First-principles data

A surface Pd atom (bonded to 9 Pd, and to Ti of the adsorbate; 0.1 Å above the adsorbate-free surface's top heavy atom) beside the adsorbed product of the step Ti(NMe2)4 → Ti(NMe2)3* + NMe2* on bare Pd(111) (coverage 0.95 per nm²) was studied in PBEsol ΔSCF on r2SCAN+rVV10 geometries (remark: its lab check passed, but had no case like this; the product may have lower forms), where its core-level Pd 3d5/2 binding energy (from the Fermi level, calibrated to one measured line) equals 335.62 eV and its core-level Pd 3d5/2 binding-energy shift (relative to the substrate's own line) equals 0.53 eV.